First-principles data

| Crystal | Symmetry | Case | Theory | Remark | Result |
|---|---|---|---|---|---|
| unmodified cobalt (0001) | - | ordered monolayer of the sulfonic acid C10H5F17O3S (R-SO3H → RSO3* + ½ H2, R = 1H,1H,2H,2H-perfluorodecyl), surface density 2.72 molecules per nm², 1 in each cell | rev-vdW-DF2 | not checked against measurements | ΔE_rxn per molecule (vs uncoated surface + gas, negative if favourable) -2.02 eV; energy change per unit area on reaction of the gas with the uncoated surface (negative if energy is released) -5.5 eV/nm²; bare-substrate work function 5.23 eV |
| clean AlSb(110) surface | - | reaction AsH2C(CH3)3(g) → AsHC(CH3)3* + H* (dissociative adsorption; AsHC(CH3)3 goes to the Al atom and H to the Sb atom) at two bonded surface atoms (bare Al and bare Sb), surface cell area 1.61 nm² | ωB97M-V//r²SCAN+rVV10 | not checked against measurements | binding energy before reaction (negative if bound) -1.21 eV; ΔE_rxn from the separated reactants to the product -0.65 eV |
| W(110) (clean surface) | - | C atom (in C2H4; bonded to 2 H and C, and to 3 W of the surface) of the adsorbed product of the step Et* → CH2=CH2* + H* (earlier: Et is adsorbed alone), surface coverage 0.88 nm⁻² | r²SCAN ΔSCF on r²SCAN+rVV10 geometries | its lab check passed, but had no case like this; the product may have lower forms | EB(C 1s) (EF = 0, calibrated to one experimental line) 284.58 eV |
| HF-assisted H2O2 oxidation of the Si-Si bond of the Si model cluster Si(SiH3)2F-SiH3 in aqueous solution | - | microsolvated by 3 additional waters, 1 M etchant with its components preassociated, oxidation via a stepwise route | r²SCAN-D4/SMD//B3LYP-D4 | this method missed its lab check | activation free energy at 25 °C (largest rise from the reactants or any earlier minimum) 54.3 kJ mol⁻¹; lg(k/s⁻¹) per bond from Eyring theory at 25 °C and c(preassociated etchant) = 1 mol/L 3.3 |
| C49-TiSi2(021), Si-terminated, with one Si at 5.1 Å depth replaced by Ag | - | axes labelled so that a < c < b | RPBE on rescaled rev-vdW-DF2 geometries | the same calculation in rev-vdW-DF2 missed its lab check on pure metals; the real surface would probably be partly covered by its own adatoms | ΔE_sub (Ag from Ag(s), Si to Si(s)) 1.36 eV |
| α-quartz SiO2 | P3221 | Ga on Si's site next to interstitial Li, charge -1, spin 1/2, about C1 symmetry, nucleus: Ga with 4 O at 1.85 to 2.11 Å, part of the defect and with the most spin | PBEsol on HSE06 geometries | this charge is never the stable one; the isotropic part lacks core polarization | isotropic hf interaction constant a of ⁶⁹Ga 3723 MHz; anisotropic part (A∥ − a_iso)/2 of the ⁶⁹Ga hyperfine interaction 45.3 MHz |
| Nb4N3 | I4/mmm, #139 | diffusion of interstitial tantalum | optB86b-vdW on r²SCAN geometries | not checked against measurements | in-plane migration barrier, (001) plane 1.04 eV; upper bound on the 3D migration barrier 3.04 eV; solution energy at the highest saddle point, relative to bulk Ta 8.51 eV; E_int − E_min, with E_int for the true interstitial and E_min for the lowest-energy form, on a host site 0.26 eV; interstitial migration energy Em along a path that never takes a substitutional site 2.77 eV |
| amorphous In-Ga-Zn oxide (In:Ga:Zn = 2:3:1) | - | Ga atom (bonded to 4 O; 3.56 Å from the defect) at an O vacancy holding one H (charge +1; as H on metal; the missing O was bonded to 3 In; nearest metals In at 2.0 Å, In at 2.1 Å, In at 2.4 Å, Ga at 3.1 Å and Zn at 3.3 Å) | HSE06 on r²SCAN geometries | such values missed their lab check; a learned potential made the glass | ⁷¹Ga QCC (C_Q) -18.1 MHz |
| reactant-side complex in the gas-phase protolytic ligand exchange AlH(CH3)2 + HN(CH3)2 → Al(N(CH3)2)(CH3)2 + H2 | - | singlet state | PW6B95-D3(BJ)//ωB97X-D3(BJ) | not checked against measurements | enthalpy change from the free reactants at 298 K -117.9 kJ mol⁻¹ |
| silyl-transfer reaction InF3 + SiHCl3 → In(SiCl3)F2 + HF in the gas phase | - | - | CCSD(T)//ωB97X-D3(BJ) | not checked against measurements; its basis overbinds saddles with such heavy atoms, so the barrier is probably too low | enthalpy of activation at 298 K (singlet pathway, from separated reactants) 88.0 kJ mol⁻¹ |
| pristine rutile SnO2(110) | - | surface Sn atom (bonded to 5 O, and to N of the adsorbate; 1.3 Å below the adsorbate-free surface's top heavy atom) beside reacted HfCp(NMe2)3 (split into C9H17HfN2 (on O) and C2H6N (on Sn)), surface coverage 0.78 nm⁻² | r²SCAN ΔSCF on r²SCAN+rVV10 geometries | its lab check passed, but had no case like this; its calibration, in a metal, may not carry over; other products may be lower | Sn 3d5/2 binding energy (referenced to the vacuum level of the adsorbate-free surface, calibrated to one measured line) 492.75 eV |
| elementary step SiClI2* → SiI2* + Cl* at the Si/Ti-terminated (0001) surface of Ti5Si3 | - | - | r²SCAN+rVV10//rev-vdW-DF2 | not checked against measurements; run without spin, with rev-vdW-DF2's change with spin added; the program warned about an electronic state | ΔE of reaction with adsorbates at infinite separation -1.50 eV |
| CCCH2CH2CH(O)CO adsorbed on the Ir(100) surface | - | - | r²SCAN+rVV10//rev-vdW-DF2 | the same calculation in rev-vdW-DF2 missed its lab check | formation energy referenced to gas-phase CH4, H2O and H2 6.11 eV |
| 4H-SiC | - | silicon antisite on the carbon site adjacent to a substitutional aluminum impurity at the silicon site, 4H polytype, charge 0, spin 1/2, on the quasi-cubic site of C and the quasi-cubic site of Si, about C3v symmetry, nucleus: C with 4 Si at 1.87 to 1.89 Å, 5.86 Å from the atom with the most spin, mean of 6 alike | DFT-HSE06 | - | isotropic ¹³C hyperfine coupling constant 2.05 MHz; dipolar ¹³C hyperfine coupling constant T (A∥ = a_iso + 2T) 0.53 MHz; spin-up minus spin-down electron count in the atom's Voronoi cell 0.004 electrons; p-projected spin magnetization within the atom's PAW sphere 0.002 electrons |
| baddeleyite-type (P21/c) HfO2 with Mg substituting 3.12% of the cations, dopant-compensating vacancies on 1.56% of the O sites and additional uncompensated vacancies on 3.12% of the O sites | - | fully relaxed, single Hf31MgO61 SQS | r²SCAN+rVV10 | - | average Born effective charge of Mg 2.36 e; average Born effective charge of Hf 5.01 e; average Born effective charge of O -2.59 e |
| zinc-blende GaAs | F-43m | Si on As's site next to a vacancy of As, charge +1, spin 1/2, about Cs symmetry, nucleus: As with 4 Ga at 2.45 to 2.48 Å, 2.46 Å from the atom with the most spin, mean of 2 alike | PBEsol on HSE06 geometries | this charge is never the stable one | ⁷⁵As nuclear quadrupole coupling constant 29.7 MHz; spin-up minus spin-down electron count in the atom's Voronoi cell 0.036 electrons |
| interstitial C near the interface of HfO2/SiO2 on Si(001) (model 2) | - | 0.1 Å into the amorphous SiO2 from interface 3, the second interface of SiO2 with HfO2, bonded to 2 O + 1 Si at charge +2, bonded to 1 Hf + 1 O + 1 Si at charge -1 | DFT-HSE06 | one site in one model; this method missed its lab check | A_iso(C-13) at the site of maximum spin density, q = +1 137.6 MHz |
| cluster of 2 indium atoms on the otherwise adsorbate-free (110) face of rutile TiO2 | - | lowest-lying isomer found, unreacted with the support | r²SCAN+rVV10 | this method missed its lab check; depends on the slab's thickness | Eb/n relative to isolated adatoms (positive = attractive) -0.18 eV; reaction energy for cluster(N) → cluster(N−1) + isolated adatom, all adsorbed -0.35 eV; Eb = (E_slab + n E_atom − E_cluster/slab)/n 2.54 eV |
| GaN(10-10), with one F on each top Ga and one H on each top N, after replacing 2.0 N per nm² by 3 F each | - | 0.99 nm² cell | r²SCAN+rVV10 | a rebuilt layer, which a real surface needn't reach | mean Bader charge before modification of surface Ga bonded to 1 F of the added atoms 1.71 e; mean Bader charge of surface Ga bonded to 1 added F, after modification 1.79 e; ⟨d(Ga–N)⟩ of the intact back bonds before modification for surface Ga bonded to 1 of the added F atoms 1.942 angstrom; ⟨d(Ga–N)⟩ of the intact back bonds after modification for surface Ga bonded to 1 of the added F atoms 1.908 angstrom |
| HfZrO4 | Pc | F on O's site next to W on Hf's site, polar orthorhombic phase, Hf and Zr in alternate (001) planes, charge 0, spin 3/2, on the O site with 2 Hf and 1 Zr at a mean 2.11 Å, about C1 symmetry, nucleus: Zr with 7 O at 2.04 to 2.25 Å, 3.35 Å from the atom with the most spin | DD-PBE0 on HSE06 geometries | not checked against measurements | ⁹¹Zr nuclear quadrupole coupling constant (NQCC) 15.7 MHz |
| bixbyite In2O3 | Ia-3, #206 | substitutional molybdenum impurity at the indium site, charge +2, spin 1/2, on the In site with 6 O at a mean 2.19 Å, about C2 symmetry, nucleus: In with 6 O at 2.11 to 2.29 Å, 3.39 Å from the atom with the most spin, mean of 2 alike | PBEsol on HSE06 geometries | the isotropic part lacks core polarization | isotropic part of the ¹¹⁵In hyperfine interaction 393 MHz; axial hyperfine parameter b for indium-115 (with A∥ = a + 2b) 5.37 MHz |
| w-InN | - | substitutional lanthanum impurity at the indium site, neutral defects, 1 × 10²⁰ cm⁻³, directionally averaged | PBEsol (partly with r²SCAN force constants) + T-matrix and Boltzmann transport | the same calculation in r2SCAN missed its lab check; the host's gap nearly or wholly closes in this functional | kL (T = 300 K, boundary scattering length 20 nm) 10.4 W/m·K; kL (T = 300 K, boundary scattering length 100 nm) 24.4 W/m·K; kL (T = 300 K, boundary scattering length 1000 nm) 45.1 W/m·K |
| amorphous In-Ga oxide (In:Ga = 1:1) | - | O atom (bonded to 1 In and 2 Ga; 2.50 Å from the defect) at interstitial H (charge -1; as a hydroxyl; nearest metals Ga at 2.3 Å, Ga at 2.5 Å, In at 2.6 Å, Ga at 2.6 Å and In at 2.9 Å) | DFT-r2SCAN | such values missed their lab check; a learned potential made the glass; metals trap two of the electrons, and in HSE06 such forms are almost never as stable as charge +1; includes a lasting rearrangement of the glass | ¹⁷O quadrupolar coupling constant C_Q 4.87 MHz; electric field gradient asymmetry parameter 0.69 |
| baddeleyite-type HfO2 | - | copper at an interstitial site adjacent to a substitutional sulfur impurity at the oxygen site, charge +2, spin 1/2, on the O site with 3 Hf at a mean 2.08 Å, about C1 symmetry, nucleus: O with 1 Cu at 1.93 Å and 3 Hf at 2.12 to 2.26 Å, 1.93 Å from the atom with the most spin | r²SCAN on HSE06 geometries | in a test radical the isotropic part was over 25% off the all-electron value | ¹⁷O hyperfine coupling (Axx + Ayy + Azz)/3 -39.9 MHz; anisotropic ¹⁷O hyperfine coupling constant b (A∥ = a + 2b) -15.7 MHz |
| Na substituting for Ti in amorphous Ti35Al15N50 | - | unweighted average over sites | DFT-r2SCAN | not checked against measurements; a learned potential made the glass | substitutional energy with respect to bulk sodium and bulk titanium 1.90 eV |
| the reaction TaH(NH2)Cp2* → TaHCp2* + NH2* on N-terminated ε-TaN(10-11) | - | - | harmonic transition-state theory on optB88-vdW//rev-vdW-DF2 | the same calculation in rev-vdW-DF2 missed its lab check on barriers; an adsorbate's ring lies on the surface, and has nearly left its metal | log10 of the rate constant of the forward reaction in s⁻¹ at 200 °C 4.3; log10 of the rate constant of the forward reaction in s⁻¹ at 300 °C 6.0; log10 of the rate constant of the forward reaction in s⁻¹ at 400 °C 7.2; log10 of the reverse rate constant in s⁻¹ at 300 °C, per site at unit coverages -5.8 |
| hexagonal La2O3 | P-3m1, #164 | substitutional tin impurity at the lanthanum site, charge -2, spin 1/2, about C1 symmetry, nucleus: La with 7 O at 2.34 to 3.05 Å, 3.67 Å from the atom with the most spin | DFT-HSE06 | this charge is never the stable one; the isotropic part lacks core polarization | ¹³⁹La isotropic hyperfine coupling constant 23.6 MHz; ¹³⁹La dipolar hyperfine term A_dip (A∥ = A_iso + 2A_dip) 4.64 MHz |
| a-InGaZnO4, bare surface | - | band of the symmetric C-H stretch of CH3 bonded to Ga (one mode per cell) at the reacting site after the step AlMe2* → AlMe* + Me* (earlier: AlMe3 monomer dissociates at its bond to Me), 1.2 nm² supercell | rev-vdW-DF2 | one small patch, and a learned potential made the glass; the product may have lower forms | bond length averaged over the stretching bonds 1.100 angstrom |
| clean (10-10) facet of wurtzite ZnO | - | band of the antisymmetric Zn-O stretch of O bonded to Mo and three Zn (mixed with the antisymmetric Mo-O stretch of O bonded to Mo and three Zn; the higher in wavenumber of 2 such; one mode per cell) at the reacting site after the step MoO2Cl2 → MoO2Cl* + Cl*, 1.3 nm² supercell | r²SCAN+rVV10 | not checked against measurements; the product may have lower forms; less sure, as it couples to atoms that were held | IR intensity per cell with the field normal to the surface 0.3 km/mol |
| interstitial C in the subsurface of Al-terminated NiAl(100) | - | 1.5 C atoms/nm², lowest-energy site 2.15–4.3 Å below the surface | BEEF-vdW on rescaled rev-vdW-DF2 geometries | the same calculation in rev-vdW-DF2 missed its lab check on pure metals; the clean slab may be magnetic | absorption energy (μ_C = E(CH4) − 2 E(H2), gas-phase references, exothermic negative) 4.04 eV |
| h-BN | P63/mmc | N on B's site, net spin 0 μB at charge +2 and 1 μB at charge +1 | DD-r²SCAN | such barriers missed their lab check, and real ones can be far lower | classical activation energy for hole capture at charge +1, from the CC diagram 0.01 eV; Marcus barrier for hole capture in charge state +1 0.01 eV |
| a-InGaZnO (In:Ga:Zn = 1:3:6) | - | O atom (bonded to 1 In, 1 Ga and 1 Zn at 1.80 to 2.20 Å), melt-quench model no. 8, without defects | LAK on r²SCAN geometries | such values missed their lab check; a learned potential made the glass | ¹⁷O quadrupolar coupling constant C_Q 3.04 MHz |